DFT results

## InGeSb (space group Pnma)
r2SCAN+rVV10 results
K_0: 50 GPa